First-principles data

## La₂PBr₂ (P3̄m1), r2SCAN lattice parameters and atomic positions
r²SCAN + Boltzmann transport with a constant mean free path results
remark: not checked against measurements; without dispersion, so weakly bound layers or chains may lie too far apart
transverse Lorentz-force magnetoresistance Δρ/ρ (mean over three axes, B × MFP = 100 T nm): 0.43 %
transverse Lorentz-force magnetoresistance Δρ/ρ (mean over three axes, B × MFP = 1000 T nm): 30 %
three-axis-averaged longitudinal orbital magnetoresistance at Bλ = 100 T·nm: 0.15 %
three-axis-averaged longitudinal orbital magnetoresistance at Bλ = 1000 T·nm: 12 %

## aqueous reaction between the HF₂⁻ anion and Si(OH)₃-C(SiH₃)₃ (a cluster analogue of SiC or SiCO) that breaks the Si–C linkage, extra explicit waters: 3, etchant: 1 M, mechanism: associative
ωB97M-V/SMD//B3LYP-D4 results
remark: this method missed its lab check; the change with temperature is unreliable
free energy of activation ΔG_act (80 °C, max. rise from reactants or any prior minimum): 94.2 kJ/mol
log10 of the Eyring rate constant per bond (s⁻¹) at 80 °C and 1 M etchant: -1.1

## amorphous Si₃N₄, surface groups: 4.3 NH₂/nm² + 4.3 NH/nm², reaction N-H* + Ru(EtCp)(dmpd) → N-Ru(dmpd)* + EtCpH (Ru(EtCp)(dmpd) = (2,4-dimethylpentadienyl)(ethylcyclopentadienyl)ruthenium) at a full inhibitor layer of acetylacetone (enol) (bound by Hacac + NH2* → C5H7O2* + NH3; 3.4 per nm²), supercell area 1.16 nm², p_gas = 10 Pa
transition-state theory on optB88-vdW//r²SCAN+rVV10 results
remark: not checked against measurements; from a constrained structure, not a true saddle; its edge-sharing tetrahedra may be unusually reactive; one patch of a glass that a learned potential made; the final products' energy is unknown; the slab has a lower form; with estimated vibrations
log10 of the net turnover frequency in s⁻¹ at 150 °C, neglecting competing reactions: -102.6
log10 of the net turnover frequency in s⁻¹ at 250 °C, neglecting competing reactions: -83.5
log10 of the net turnover frequency in s⁻¹ at 350 °C, neglecting competing reactions: -70.5

## bare Cu(111), reaction Si2Cl6 → Si(SiCl3)Cl2* + Cl* at a full inhibitor layer of butanethiol (bound by BuSH → C4H9S* + ½ H2; 6.1 per nm²), less one molecule per cell,, 1.48 nm² cell
rev-vdW-DF2//r²SCAN+rVV10 results
remark: not checked against measurements; a product has no bond to the surface, and might desorb
ΔE_r for forming the adsorbed products from the non-interacting reactants: 0.45 eV

## Co/Si-terminated CoSi₂(110) with adsorbed HCN
RPBE//rev-vdW-DF2 results
remark: the same calculation in rev-vdW-DF2 missed its lab check on binding energies
harmonic free energy of adsorption at 10 Pa and 200 °C: 0.49 eV
harmonic free energy of adsorption at 10 Pa and 300 °C: 0.75 eV
harmonic free energy of adsorption at 10 Pa and 400 °C: 1.01 eV

## single Ru adatom on a pseudomorphic Ru monolayer on Mo(110)
r²SCAN+rVV10 results
remark: the added element's arrangement is assumed
shortest distance to an Ru atom at the transition state of the lowest-barrier hop: 2.35 Å
adatom height at the transition state of the easiest hop, relative to the clean surface's outermost atom: 0.24 Å
q_Bader(TS), lowest-barrier hop: -0.30 e
abs(m_s) of the adatom from Hirshfeld partitioning, saddle point of the lowest-barrier hop: 0.00 Bohr magnetons

## Hf₀.₅Zr₀.₅O₂:Ta,N (Pbcn, Ta cation fraction 3.12%, N anion fraction 1.56%), stress-free, Zr₁₆Hf₁₅TaO₆₃N SQS supercell, one configuration
r²SCAN+rVV10 results
remark: not checked against measurements
energy above the polar orthorhombic phase (Pca2_1): 83.5 meV per formula unit

## Mg-substituted polar orthorhombic Hf₀.₅Zr₀.₅O₂ with Mg on 3.12% of cation sites and 1.56% of the O sites vacant to compensate it, one Zr₁₆Hf₁₅MgO₆₃ quasi-random supercell as a single-domain (001) film, equibiaxial strain of +2%, Voigt axes set with 1 on the long axis and 3 on the polarization vector counted from the fluorite structure
GGA-PBEsol results
remark: not checked against measurements
elastic constant C11: 250 GPa
elastic constant C22: 347 GPa
elastic constant C33: 340 GPa
elastic constant C23: 106 GPa
elastic constant C13: 74 GPa
elastic constant C12: 77 GPa